Computed values

When a Ti_Sc center in Sc2CdSe4 (space group I41/amd) (on 1 of 8 sublattice sites) is calculated with Hartree-Fock, the largest on-site spin moment is 0.999 μ_B.

When La2MoO5 (space group I4/m) is calculated with TASK, the largest on-site spin moment is 0.617 μ_B.

We ran HSE06+D3(BJ) on VSnS4 (space group C2/m) (remark: doubtful: the cells may be in different spin or electronic states, so their differences needn't come from the stated change) and found that its largest on-site spin moment is 1.204 μ_B.

We ran HSEsol on MnAuSe4 (space group P2/m) and found that its largest on-site spin moment is 3.799 μ_B.